Simulation summary

When Ru4Os2Cu3 (P-3m1) is calculated with GGA-PBE, the atomic volume is 13.5 Å^3/atom. When LiRh2OsO6 (Pmn21) is calculated with r²SCAN, the atomic volume is 10.5 Å^3/atom. We ran r²SCAN on ZrTiTaB6 (P-6m2) and found that its atomic volume is 9.3 Å^3/atom. We ran GGA-PBE on NpRh2Al2 (I4/mmm) and found that its atomic volume is 18.2 Å^3/atom. We ran r2SCAN+U on ZnVO3 (Cmcm) and found that its atomic volume is 13.9 Å^3/atom. When RbNaO (Pnma) is calculated with r2SCAN+rVV10, the atomic volume is 17.2 Å^3/atom. When Ag2UTcO6 (R-3) is calculated with r²SCAN, the atomic volume is 12.8 Å^3/atom. When PbCl2-type lanthanum oxyhydride is calculated with GGA-PBE, the atomic volume is 14.9 Å^3/atom. We ran r²SCAN on MgZn2As2 (P-3m1) and found that its atomic volume is 19.0 Å^3/atom. When ZrNbGe (P4/nmm) is calculated with r²SCAN, the atomic volume is 18.7 Å^3/atom. When SrLa2O3(O2) (P63/mmc) is calculated with r²SCAN, the atomic volume is 16.3 Å^3/atom. We ran r²SCAN on Li2Yb3MgSn3 (P-6m2) and found that its atomic volume is 24.2 Å^3/atom.